Calculated properties

ordered InTe0.5Se0.5 in R3m, two-dimensional crystal, 2L / PBE+D3(BJ) / cleavage energy E_cl 0.32 J m⁻²
AlBSbAs in Pm / r²SCAN / mean separation ⟨d⟩ between boron and its 4 closest neighbors 2.272 Å / mean separation ⟨d⟩ between aluminum and its 4 closest neighbors 2.513 Å
IrMoO5 (iridium molybdenum oxide) in Amm2, neutral O vacancy defect (next to 1 Ir and 2 Mo), 28-atom cell, chemical potentials of the pure elements / r²SCAN (remark: doubtful: it includes the strain energy of another functional's geometry) / E_form 3.52 eV
ordered CuCl0.5Br0.5 in Pmc21 / GGA-PBEsol / average volume per atom 20.1 Å³/atom
AlGaPAs in Cm / GGA-PBEsol (remark: doubtful) / direction-averaged optical dielectric constant 10.36 / n_avg (long-wavelength limit, mean over directions) 3.218
MgSnS2 (magnesium tin sulfide) in P4/mmm, (110) facet, 8.4 Å thick film / GGA-PBE (remark: doubtful: the k-mesh, or the interpolation on it, may be too coarse) / E_vac − E_F 3.36 eV
V3Si4As2 in C222 / PET-MAD-S 1.6 (machine-learned potential) / arithmetic mean of the Voigt and Reuss shear moduli 116.6 GPa / Young's modulus (Voigt–Reuss–Hill average) 280.3 GPa
tetradymite-type Sb2SeTe2 in R-3m, sheet, 3 layers / HSE / conduction band minimum below the vacuum level 4.37 eV